wurtzite-type CoO(0001) surface with a bridging OH coverage of 5.7 nm⁻² (model of the native oxide of Co), reaction [C4H9O3P]H* + MoCl5 → [C4H9O3P]MoCl4* + HCl at a full inhibitor layer of butylphosphonic acid (bound by BuPO3H2 → PC4H10O3* + H*; 2.8 per nm²), A = 1.40 nm², P = 10 Pa
functional: transition-state theory on HSE06-D3(BJ)//r²SCAN+rVV10
remark: not checked against measurements; a chelated product may be lower; an unconfirmed saddle; its electronic state is in doubt; with estimated vibrations
log10 of the back-reaction rate constant in s⁻¹ at 400 °C: 12.5

bare (110) face of molybdenum, reaction Mo(CO)6 → Mo(CO)5* + CO* at a full inhibitor layer of (dimethylamino)trimethylsilane (bound by SiMe3(NMe2) → SiC5H14N* + ½ H2; 2.0 per nm²), A = 1.54 nm², P = 10 Pa
functional: transition-state theory on optB88-vdW//r²SCAN+rVV10
remark: not checked against measurements; from a constrained structure, not a true saddle; the inhibitors move aside, over an unknown barrier; the rate leaves out the wait in a deeper state, so may be far too fast; the top may be a constrained point on the way into the layer; with estimated vibrations
log10 of the back-reaction rate constant in s⁻¹ at 250 °C: -23.5
log10 of the reactive sticking coefficient at 250 °C: -10.4

bare W(110), reaction C6H6N* + NH3 → aniline + NH2* at a full inhibitor layer of aniline (bound by aniline → C6H6N* + ½ H2; 2.7 per nm²), 1.48 nm² cell, gas at 10 Pa
functional: transition-state theory on rev-vdW-DF2//r²SCAN+rVV10
remark: r2SCAN+rVV10 missed its lab check on layers' densities and losses
log10 of the back-reaction rate constant in s⁻¹ at 250 °C: 13.0
Arrhenius activation energy of the gaseous product's desorption step, 250 °C: 1.05 eV
log10 of the rate coefficient for desorption of the gaseous product in s⁻¹ at 250 °C: 9.4
log10 of the reactive sticking coefficient at 250 °C: -11.5

amorphous HfO2 surface bearing 6.7 OH groups per nm², reaction O-H* + Hf(OiPr)4 → O-Hf(OiPr)3* + iPrOH (Hf(OiPr)4 = tetraisopropoxohafnium) at a full inhibitor layer of bis(dimethylamino)dimethylsilane (bound by SiMe2(NMe2)2 + H* → SiC4H12N* + C2H7N; 1.7 per nm²), less one molecule per cell,, A = 1.19 nm², P = 10 Pa
functional: transition-state theory on r²SCAN+rVV10
remark: not checked against measurements; one patch of a glass that a learned potential made; with estimated vibrations
log10 of the back-reaction rate constant in s⁻¹ at 250 °C: 7.8
Arrhenius activation energy of the gaseous product's desorption step, 250 °C: 0.68 eV
base-10 logarithm of the Arrhenius A factor for release of the gaseous product from the surface, in s⁻¹, at 250 °C: 17.4
log10 of the rate coefficient for desorption of the gaseous product in s⁻¹ at 250 °C: 10.8
log10 of the reactive sticking coefficient at 250 °C: 0.0

bare TiN(100), reaction [C5H8N]* + Ru(tmm)(CO)3 → [C5H8N]Ru(tmm)(CO)2* + CO (Ru(tmm)(CO)3 = tricarbonyl(trimethylenemethane)ruthenium) at a full inhibitor layer of pentanenitrile (bound by BuCN → C5H8N* + ½ H2; 2.8 per nm²), 1.78 nm² cell, gas at 10 Pa
functional: transition-state theory on r²SCAN+rVV10
remark: not checked against measurements; with estimated vibrations
log10 of the back-reaction rate constant in s⁻¹ at 250 °C: 10.0
log10 of the reactive sticking coefficient at 250 °C: -16.3

hydroxylated hexagonal La2O3(0001) (10.0 OH/nm²), reaction [C4H9S]* + MoO2Cl2 → Cl* + [C4H9S]MoO2Cl at a full inhibitor layer of butanethiol (bound by BuSH + OH* → C4H9S* + H2O; 5.8 per nm²), A = 1.20 nm², P = 10 Pa
functional: transition-state theory on r²SCAN+rVV10
remark: not checked against measurements; from a constrained structure, not a true saddle; in the adsorbed product the ligand only bridges to the surface; other bonds change too; the constraint may raise the top; the slab has a lower form; the surface has many forms, and lower ones may exist; with estimated vibrations
log10 of the back-reaction rate constant in s⁻¹ at 400 °C: 10.1

bare (10-10) face of ruthenium, reaction Ru(EtCp)2 → C14H17Ru* + H* (by C-H scission; Ru(EtCp)2 = bis(ethylcyclopentadienyl)ruthenium) at a full inhibitor layer of aniline (bound by aniline → C6H6N* + ½ H2; 3.3 per nm²), less one molecule per cell,, A = 0.92 nm², P = 10 Pa
functional: transition-state theory on optB88-vdW//r²SCAN+rVV10
remark: not checked against measurements; its electronic state is in doubt; r2SCAN+rVV10's magnetism here may be an artefact; with estimated vibrations
log10 of the back-reaction rate constant in s⁻¹ at 250 °C: 7.4
log10 of the reactive sticking coefficient at 250 °C: 0.0

bare Cu(100), reaction MoCl5 → MoCl5* (between the inhibitors) at a full inhibitor layer of butanethiol (bound by BuSH → C4H9S* + ½ H2; 5.9 per nm²), less one molecule per cell,, 1.01 nm² cell, gas at 10 Pa
functional: transition-state theory on optB88-vdW//r²SCAN+rVV10
remark: not checked against measurements; from a constrained structure, not a true saddle; the inhibitors move aside, over an unknown barrier; the reference layer relaxed to a lower form; the top may be a constrained point on the way into the layer; with estimated vibrations
log10 of the back-reaction rate constant in s⁻¹ at 400 °C: 7.0

bare (111) face of platinum, reaction C2H3O2* + H2 → AcOH + H* at a full inhibitor layer of acetic acid (bound by AcOH → C2H3O2* + ½ H2; 7.2 per nm²), A = 1.67 nm², P = 10 Pa
functional: transition-state theory on rev-vdW-DF2//r²SCAN+rVV10
remark: r2SCAN+rVV10 missed its lab check on layers' densities and losses
log10 of the back-reaction rate constant in s⁻¹ at 250 °C: 5.4
log10 of the reactive sticking coefficient at 250 °C: -4.7

hydroxylated m-ZrO2(-111) surface (4.5 bridging OH/nm²), reaction O-H* + Zr(NMe2)4 → O-Zr(NMe2)3* + HNMe2 (Zr(NMe2)4 = tetrakis(dimethylamido)zirconium) at a full inhibitor layer of aniline (bound by aniline + OH* → C6H6N* + H2O; 2.3 per nm²), less one molecule per cell,, A = 1.33 nm², P = 10 Pa
functional: transition-state theory on optB88-vdW//r²SCAN+rVV10
remark: not checked against measurements; other bonds change too; with estimated vibrations
log10 of the back-reaction rate constant in s⁻¹ at 250 °C: 11.8
log10 of the reactive sticking coefficient at 250 °C: 0.0

bare tetragonal W2N(001) in the β-Mo2N structure, reaction MoCl5 → MoCl3* + Cl* + Cl* (in which further bonds part too), A = 1.46 nm², P = 10 Pa
functional: transition-state theory on rev-vdW-DF2//r²SCAN+rVV10
remark: this method missed its lab check on sticking probabilities; its electronic state is in doubt; other bonds change too; the slab has a lower form
log10 of the back-reaction rate constant in s⁻¹ at 250 °C: 5.6

GaN(0001), with OH on three in four of the top Ga atoms and H2O on the rest, reaction O-H* + HfCl4 → O-HfCl3* + HCl, 1.05 nm² cell, gas at 10 Pa
functional: transition-state theory on rev-vdW-DF2//r²SCAN+rVV10
remark: this method missed its lab check on sticking probabilities; a lower path may exist; other bonds change too; the polar slab has an unscreened field; the slab has a lower form
log10 of the back-reaction rate constant in s⁻¹ at 250 °C: 6.9
log10 of the reactive sticking coefficient at 250 °C: 0.0